{"compound": "gas-phase formation of MoBr3Cl and SiBrCl3 from MoBr4 and SiCl4 via ligand exchange", "method": "ωB97X-D3(BJ)", "R_Mo–Br (reacting bond in reactant 1) [angstrom]": 2.36, "Mayer bond index for the Mo-Br bond that reacts in the first reactant": 1.17, "Hirshfeld charge q_Mo in reactant 1 [e]": 0.49, "reacting Si-Cl bond distance in reactant 2 [angstrom]": 2.02, "Mayer bond order of the reacting Si-Cl bond in the second reactant": 1.25, "Hirshfeld charge of the silicon atom in the second reactant [e]": 0.34}